ZrZn8 (I4/mmm); DFT-r2SCAN; nearest neighbours (Zn–Zn): 2.60 Å; nearest neighbours (Zr–Zn): 2.83 Å
C12H12Cl2CoN2 (P-1, #2); r²SCAN+rVV10; electron mass (at 23° from [110]): 28 m_e
Pt2SbS6 (C2/m, #12); r²SCAN+rVV10; volume: 21 Å³ per atom
Ca3NiCl8 (R-3m); r²SCAN+U+rVV10 shifted to the HSE06 gap; refractive index at 589 nm (across c): 1.76; refractive index at 589 nm (along c): 1.71
Gd2NBr3 (P-1, #2); r²SCAN+rVV10; electron density of states mass: 5.5 m_e; effective density of conduction states at 300 K: 3.3e+20 per cm³; distance to the next conduction band of its spin: 0.00 eV; distance to the conduction bottom of the other spin: 0.03 eV; hole mass: 2.8 m_e; hole density of states mass: 4.4 m_e
Nb5Al2Sb (I4/mcm, #140); DFT-r2SCAN; field gradient Vzz (Al): 0.91 ×10²¹ V/m²; field gradient's asymmetry (Al): 0.52; quadrupole coupling size (Al): 3.22 MHz; highest NQR line (Al): 0.923 MHz; field gradient Vzz (Sb): 7.57 ×10²¹ V/m²; field gradient's asymmetry (Sb): 0.00
Pd9PtSb2 (P4/mmm, #123); DFT-r2SCAN; interband ε2 (0.5 eV): 114; interband ε2 (0.75 eV): 73; interband ε2 (1 eV): 62; interband ε2 (1.25 eV): 46; interband ε2 (1.5 eV): 34; interband ε2 (2 eV): 24
HfNb5 (Cmmm, #65); DFT-r2SCAN; unscreened plasma energy of free electrons: 6.28 eV; least unscreened plasma energy over polarisations: 5.84 eV; lowest plasmon: 12.97 eV; plasmonic quality −ε1/ε2 at 633 nm: 0.50; sunlight absorbed by an opaque piece: 30 %; daylight through a 10 nm film: 29 %
MgCoAs2O7 (P21/c, #14); r²SCAN+U; electron density of states mass: 0.45 m_e; effective density of conduction states at 300 K: 7.5e+18 per cm³; distance to the next conduction band of its spin: 0.54 eV; hole mass: 15 m_e; hole density of states mass: 13 m_e; effective density of valence states at 300 K: 1.2e+21 per cm³
Rb3Cr2NpSe6 (C2/m, #12); r²SCAN+rVV10; net magnetic moment: 0.8 μB per atom
Bi2Co2O7 (Fd-3m, #227); r²SCAN+U; site moments (Bi): 0.07 μB; site moments (Co): 0.19 μB
VPdAu6 (P4/mmm, #123); r²SCAN + spin-orbit coupling; magnetic anisotropy constant: 0.22 MJ/m³; magnetic anisotropy energy: 0.19 meV per magnetic atom